Calculated properties

At the PBEsol level, C at the coincidence interface of Ir(111) with N-terminated WC-type TaN(0001) (one solute atom per 1.02 nm², matched at 16:13 surface cells, rotated by 13.9°, TaN strained by 2.7% and 2.7%) (remark: the same calculation in r2SCAN missed its lab check; an idealized interface, with no sites tried inside the TaN; the fracture surfaces are metastable) shows an effect of solute on work of separation, per solute atom, Rice-Wang (positive = cohesion-enhancing, negative = embrittling), TaN-side fracture surface carrying the solute of 0.37 eV.

According to HSE06-D3(BJ)//r²SCAN+rVV10, the reaction GaCl3* + N2H4(g) → GaCl3(N2H4)* at a top Ga atom (originally bonded to 3 O) on clean β-Ga2O3(010) surface (1.37 nm² supercell) (remark: not checked against measurements; a state may be metastable; the surface is metastable, as it has a lower form) has a ligand uptake energy (negative = exothermic) of -1.57 eV.

According to ωB97X-D3(BJ), the TS for gas-phase activation of CH3CH2I by CoCl2 via oxidative addition to form Co(C2H5)Cl2I (S = 3/2) has a length of the breaking C–I bond of 2.94 Å, a bond order (Mayer) of the C–I bond undergoing cleavage of 0.23, a length of the forming Co–C bond of 2.11 Å, a Mayer bond order (MBO) of the Co–C bond being formed of 0.61, a length of the forming Co–I bond of 2.45 Å and a Mayer bond order (MBO) of the Co–I bond being formed of 1.02.

At the r2SCAN level, sulfur impurity at the (11-22)[1-100] symmetric tilt boundary in hexagonal close-packed ruthenium (substitutional at the most compressed Ru site, one solute per 0.95 nm²) (remark: this method missed its lab check) shows an energy change on moving the solute from a substitutional site in bulk Ru to the segregation site of -0.24 eV.

According to r²SCAN+rVV10//rev-vdW-DF2, cyclo[C(CHC)CHCHCHCH]* → cyclo[C(CHC)CCHCHCH]* + H* on the Al-terminated (10-11) surface of Ni2Al3 (remark: not checked against measurements) has a ΔE_r (each adsorbed species calculated separately) of 0.26 eV.

At the r2SCAN level, CuBe (space group Pm-3m) (in shear on (112) along [-1-11], other stresses relaxed) (remark: the structure may change to another form before the highest stress) shows a shear stress (true) at 24.5% applied shear strain of 4.25 GPa, a shear stress (true) at 26.2% applied shear strain of 4.30 GPa, a shear stress (true) at 28% applied shear strain of 4.53 GPa, a shear stress (true) at 28.6% applied shear strain of 4.61 GPa, a shear stress (true) at 29.2% applied shear strain of 4.63 GPa and a shear stress (true) at 30.3% applied shear strain of 4.56 GPa.

According to r2SCAN, an In atom (bonded to 6 O; 3.17 Å from the defect) at interstitial H (charge -1; as H on metal; nearest metals In at 1.8 Å, Ga at 2.5 Å, Ga at 2.8 Å, Ga at 2.9 Å and Ga at 3.0 Å) in amorphous indium gallium oxide with an atomic In:Ga ratio of 2:1 (remark: such values missed their lab check, which had only other elements; a learned potential made the glass; usually not the lowest form at this charge; includes a lasting rearrangement of the glass) has a C_Q(¹¹⁵In) of 158 MHz and a quadrupolar asymmetry parameter η_Q of 0.70.

According to r²SCAN on HSE06 geometries, the complex formed by an arsenic-for-germanium substitution and a vacancy on the oxygen sublattice in rutile GeO2 (space group #136) (charge 0, spin 1/2, about Cs symmetry, nucleus: O with 3 Ge at 1.85 to 1.94 Å, 1.94 Å from the atom with the most spin) (remark: this charge is never the stable one; in a test radical the isotropic part was over 25% off the all-electron value) has an isotropic hyperfine interaction with the oxygen-17 nucleus of -76.8 MHz and a ¹⁷O dipolar hyperfine coupling T (A∥ = a_iso + 2T) of -10.2 MHz.

At the RPBE ΔSCF on r²SCAN+rVV10 geometries level, a C atom (in C5HF6O2; bonded to O and 2 C; one of 2 alike) of reacted hexafluoroacetylacetone (enol) (split into C5HF6O2 (on Mo) and H (on O)) on Mo(110) with one threefold-site O atom per two top-layer Mo atoms (2×1 periodicity) (adsorbate coverage of 0.89 per nm²) (remark: not checked against measurements; other products may be lower) shows a core-level C 1s binding-energy shift (relative to C bonded to O and 2 C in gaseous Hhfac, a mean over 2 such atoms, after adding the adsorbate-free surface's work function) of -4.45 eV.

At the PBEsol ΔSCF on r²SCAN geometries level, the complex formed by a gallium-for-aluminum substitution and a germanium-for-aluminum substitution in wurtzite AlN (charge +1, atom: Ga with 4 N at 1.93 to 1.98 Å, part of the defect) (remark: such values missed their lab check, which had only other elements) shows a Ga 2p BE shift referenced to the gallium-on-aluminum defect with charge 0 of 0.55 eV.

According to r²SCAN+rVV10, a free-standing (01-12) film of 8 cation layers cut from α (corundum, R-3c) Al2O3 (indexed on a 4.8 × 4.8 × 13.0 Å cell, with 1 × (O replaced by 2 Cl) on each face per 24 Å² cell) (remark: not checked against measurements) has an interlayer spacing between cation layers 1 and 2 (numbered from the surface, averaged over both faces) of 1.878 Å, an interlayer spacing between cation layers 2 and 3 (numbered from the surface, averaged over both faces) of 2.027 Å, an interlayer spacing between cation layers 3 and 4 (numbered from the surface, averaged over both faces) of 1.422 Å and an interlayer spacing between cation layers 4 and 5 (numbered from the surface, averaged over both faces) of 2.052 Å.

At the r²SCAN+rVV10 level, the band of the bend of OH bonded to Hf and Si (one mode per cell) at the reacting site before the step O-HfCl3* + MeOH → O-HfCl2(OMe)* + HCl (earlier: HfCl4 binds at O-H and loses Cl as HCl) on low-cristobalite SiO2(101) (single-silanol coverage: 4.9 nm⁻²) (1.6 nm² surface cell) (remark: not checked against measurements) shows an infrared intensity per cell for polarization perpendicular to the surface of 110 km/mol.

According to a mean-field microkinetic model on rev-vdW-DF2 (worse than guessing on published processes), thermal ALD of iridium from (1,3-butadiene)(cyclopentadienyl)iridium and CH3OH on Ir(100) (doses: 10 Pa for 2 s then 100 Pa for 10 s, with 5 s purges) (remark: this model missed its lab check; the model has no sink for the precursor's carbon, so any that stays limits growth; no growth of Ir, with solid C favoured; that may be false, as this functional puts deposition too far uphill) has a net areal density of Ir atoms added per cycle at 100 °C of 0.00 atoms/nm², a net areal density of Ir atoms added per cycle at 200 °C of 0.00 atoms/nm², a net areal density of Ir atoms added per cycle at 300 °C of 0.00 atoms/nm² and a net areal density of Ir atoms added per cycle at 400 °C of 0.015 atoms/nm².

At the binary-encounter-Bethe (BEB) theory on G0W0 levels//ωB97X-D3(BJ) level, gaseous Si(SiH3)Cl (name: chloro(silyl)silicon) (remark: not checked against measurements) shows an incident electron energy at maximum ionization cross section of 58 eV.

According to rev-vdW-DF2, parallel bilayer MgCl2/HfS2 with MgCl2 uppermost, stacked AbC CaB (stacking listed bottom to top, anions in uppercase, layers strained to a common in-plane lattice constant) (remark: not checked against measurements) has a total energy referenced to the AbC AbC stacking order of 55.05 meV per unit cell, a vertical distance between the nearest atomic planes of adjacent layers of 3.588 Å and a dipole potential step (upper vacuum relative to lower vacuum) of 103.5 mV.

According to LAK with a full core hole on r²SCAN geometries, an O atom (neighbours Ga at 1.84 Å (which has 4 O), In at 2.13 Å (5 O), In at 2.18 Å (6 O); 2.51 Å from the defect) at an O vacancy (charge 0; the missing O was bonded to 1 In and 2 Ga; nearest metals Ga at 1.5 Å, Ga at 1.7 Å, In at 2.2 Å, Ga at 3.5 Å and Ga at 3.6 Å) in amorphous indium gallium oxide with an atomic In:Ga ratio of 1:5 (broadened by 1 eV, energy scale aligned to the experimental peak of ZnO) (remark: such values missed their lab check; a learned potential made the glass) has an O K-edge XANES onset energy at σ = 0.25 Mb of 531.81 eV, a spectral centroid E_c of the oxygen K-edge absorption in the range 528 to 548 eV of 538.15 eV, an O K-edge XAS peak position (1st of 3 peaks) of 533.6 eV, an O K-edge photoabsorption peak location (no. 2 of 3) of 535.6 eV and an E_peak (O K-edge absorption, peak 3 of 3) of 539.4 eV.

According to r²SCAN + harmonic transition-state theory, a Si dangling bond (backed by three Si, a centre of the Pb family) near the interface of SiO2 on Si0.75Ge0.25(110) strained to Si (0.7 Å into the Si0.75Ge0.25 from interface 2, total charge -1, reaction: Si-H + H in a bond of the channel → bare Si + H2) (remark: one path at one site in one model; the bonds that change differ from those named; a lower spin state wasn't relaxed; only H's modes are counted; no tunnelling; the same calculation in HSE06 missed its lab check) has a hydrogen/deuterium rate ratio of the forward reaction at 125 °C of 1.3, a hydrogen/deuterium rate ratio of the forward reaction at 400 °C of 1.2, a kinetic isotope effect on the reverse rate constant, k_H/k_D, at 125 °C of 1.7 and a kinetic isotope effect on the reverse rate constant, k_H/k_D, at 400 °C of 1.6.

At the PBEsol level, rock-salt-structured CaO with Ca-site Sr substitution (8 in 16 f.u.) (single quasi-random supercell, zero stress) (remark: not checked against measurements) shows an energy difference from 0.5 B1 CaO + 0.5 B1 SrO of 66.8 meV per formula unit.

According to RPBE//rev-vdW-DF2, the reaction SiI2OH* → SiIOH* + I* on Mo/Si-terminated tetragonal MoSi2(110) (remark: not checked against measurements) has a ΔE_r (each adsorbed species calculated separately) of 0.02 eV.

At the PBEsol ΔSCF on r²SCAN+rVV10 geometries level, a C atom (in C3H8AlO2; bonded to H, O and 2 C) of the adsorbed product of the step O-AlMe(OiPr)* + H2O → O-Al(OH)(OiPr)* + CH4 (earlier: AlMe2(OiPr) monomer binds at O-H and loses Me as CH4) on hydroxyl-terminated hexagonal La2O3(0001) with a surface OH density of 10.0 nm⁻² (adsorbate coverage of 0.83 per nm²) (remark: its lab check passed, but had no case like this; one of several forms of this termination; the surface is metastable, as it has a lower form; the product may have lower forms; a little less sure, as it converged slowly) shows a C 1s binding energy (referenced to the vacuum level of the adsorbate-free surface, calibrated to one measured line) of 290.45 eV.

According to r²SCAN-D4/SMD//B3LYP-D4, oxidation of the Ge-H bond of GeH2(SiH3)-H (SiGe cluster model) by H2O2(aq) with HF(aq) (3 more explicit waters, c(etchant) = 1 mol/L, etchant preassembled, oxidation in one step) (remark: this method missed its lab check; B3LYP-D4 and ωB97M-V disagree, so the saddle may be misplaced; ωB97M-V's barriers for Ge and SiGe are far above those from measured etch rates) has a Gibbs free energy barrier at 25 °C (largest rise from the reactants or any preceding minimum) of 84.4 kJ/mol and a log10 of the pseudo-first-order Eyring rate constant per bond in s⁻¹ at 25 °C and 1 mol/L preassociated etchant of -2.0.

According to HSE06, the complex formed by a sulfur-for-oxygen substitution and copper at an interstitial site in monoclinic HfO2 (charge +2, spin 1/2, on the O site with 3 Hf at a mean 2.08 Å, about C1 symmetry, nucleus: Cu with 3 O at 1.91 to 1.95 Å, 1 S at 2.25 Å and 2 Hf at 2.60 to 2.61 Å, part of the defect and with the most spin) (remark: transition-metal guests' couplings missed their lab check; much of the isotropic part may be the PAW potential's error; the orbital term is left out, and may be large) has a Fermi contact contribution to the ⁶³Cu hyperfine coupling of -372 MHz.

According to G0W0@ωB97X-D3(BJ)//ωB97X-D3(BJ), gaseous SbH2(OtBu) (name: (tert-butoxo)dihydridoantimony) has an ionisation energy of occupied level 1, counted from the highest, degenerate levels grouped of 9.6 eV.

According to r2SCAN, a Zn atom (bonded to 5 O; to 6 O without the defect; 2.72 Å from the defect) at an O vacancy (charge 0; the missing O was bonded to 2 In and 2 Zn; nearest metals In at 1.6 Å, In at 1.9 Å, Zn at 2.3 Å, Zn at 2.7 Å and Zn at 2.9 Å) in In-Ga-Zn oxide (amorphous, 5:1:6 metal atomic ratio) (remark: such values missed their lab check; a learned potential made the glass) has a ⁶⁷Zn NQCC (C_Q) of -21.6 MHz and a quadrupolar asymmetry parameter η_Q of 0.86.